Computed values

We ran r2SCAN on Sb incorporated on the Rh sublattice in CsCl-type RhIn (sublattice concentration 1/16) and found that its lattice parameter a is 3.236 Å, its doped-site bond distance d_avg, averaged over the 8 nearest neighbours is 2.931 Å and its atomic volume change ΔΩ/Ω0 is 2.983 %.